DFT results

We ran DFT-HSE06 on Ti in an interstitial position in melt-quenched amorphous Hf33.33O66.67 (site average) (remark: this method missed its lab check; a learned potential made the glass; only 1 of 5 sites gave a value) and found that its ε_vert(+1→0) − E_VBM is 5.53 eV and its vertical charge transition level below the CBM, charge +1 to 0 is 0.11 eV.
When Ca in an interstitial position in melt-quenched amorphous Si33.33O66.67 (site average) is calculated with DFT-HSE06 (remark: this method missed its lab check; a learned potential made the glass; HSE06 spreads holes too much in silica), the ε_vert(+2→+1) − E_VBM is 6.31 eV, the vertical charge transition level below the CBM, charge +2 to +1 is 1.18 eV, the ε_vert(+1→+2) − E_VBM is 3.19 eV, the vertical charge transition level below the CBM, charge +1 to +2 is 4.30 eV, the ε_vert(+1→0) − E_VBM is 6.68 eV and the vertical charge transition level below the CBM, charge +1 to 0 is 0.82 eV.
When the O self-interstitial in melt-quenched amorphous La40O60 (site average) is calculated with DFT-HSE06 (remark: this method missed its lab check; a learned potential made the glass), the ε_vert(+1→0) − E_VBM is 2.51 eV, the vertical charge transition level below the CBM, charge +1 to 0 is 2.25 eV, the ε_vert(-1→-2) − E_VBM is 2.83 eV and the vertical charge transition level below the CBM, charge -1 to -2 is 1.90 eV.
When a Rh atom occupying a Zr site in melt-quenched amorphous Zr33.33O66.67 (site average) is calculated with DFT-HSE06 (remark: this method missed its lab check; a learned potential made the glass), the ε_vert(+1→0) − E_VBM is 2.63 eV, the vertical charge transition level below the CBM, charge +1 to 0 is 2.58 eV, the ε_vert(0→+1) − E_VBM is 0.34 eV, the vertical charge transition level below the CBM, charge 0 to +1 is 4.85 eV, the ε_vert(0→-1) − E_VBM is 2.87 eV and the vertical charge transition level below the CBM, charge 0 to -1 is 2.33 eV.
We ran DFT-HSE06 on interstitial N in amorphous GeO2 (mean over sites) (remark: this method missed its lab check; a learned potential made the glass) and found that its ε_vert(+1→0) − E_VBM is 4.06 eV, its vertical charge transition level below the CBM, charge +1 to 0 is 1.16 eV, its ε_vert(0→+1) − E_VBM is 0.48 eV, its vertical charge transition level below the CBM, charge 0 to +1 is 4.74 eV, its ε_vert(-1→0) − E_VBM is 1.65 eV and its vertical charge transition level below the CBM, charge -1 to 0 is 3.57 eV.
When Rh on Al's site in amorphous Al2O3 (mean over sites) is calculated with DFT-HSE06 (remark: this method missed its lab check; a learned potential made the glass; often inside a band), the ε_vert(-1→-2) − E_VBM is 6.07 eV and the vertical charge transition level below the CBM, charge -1 to -2 is -0.57 eV.
When a Cd atom occupying an Al site in melt-quenched amorphous Al25Hf12.5O62.5 (site average) is calculated with DFT-HSE06 (remark: this method missed its lab check; a learned potential made the glass; only 1 of 6 sites gave a value), the ε_vert(-1→0) − E_VBM is 0.02 eV and the vertical charge transition level below the CBM, charge -1 to 0 is 5.86 eV.
We ran DFT-HSE06 on a Ti atom occupying a Mg site in melt-quenched amorphous Ca10Mg10Si20O60 (site average) (remark: this method missed its lab check; a learned potential made the glass; HSE06 spreads holes too much in silica) and found that its ε_vert(+2→+1) − E_VBM is 4.19 eV, its vertical charge transition level below the CBM, charge +2 to +1 is 1.54 eV, its ε_vert(+1→+2) − E_VBM is 0.89 eV, its vertical charge transition level below the CBM, charge +1 to +2 is 4.85 eV, its ε_vert(0→+1) − E_VBM is 2.72 eV and its vertical charge transition level below the CBM, charge 0 to +1 is 3.01 eV.